PtIn (C2/m)
functional: DFT-r2SCAN
net magnetic moment: 0.0 μB/atom

KPbF₃ (R3c), compare: mixture
functional: LDA against the same mixture
energy in LDA above the mixture of its competing phases: 19 meV per atom